DFT-r2SCAN run on orthorhombic LiMg2Cu3 in #65 finished: V/N = 14 A^3/atom